First-principles data

Compound & Space group & Theory & Plasma frequency [eV] & Rms Fermi velocity [×10⁵ m/s] & Resistivity times mean free path [×10⁻¹⁶ Ω m²] & Lowest plasma frequency [eV] & Highest plasma frequency [eV] & Resistivity times mean free path along best axis [×10⁻¹⁶ Ω m²] \\
\hline
Ti3Mn2Au & P4/mmm & r2SCAN meta-GGA & 3.90 & 3.35 & 11.8 & 1.77 & 4.61 & 8.64 \\
Hf6Zr3O & Cmc21, #36 & r2SCAN meta-GGA & 2.85 & 3.57 & 22.4 & 2.04 & 3.88 & 12.3 \\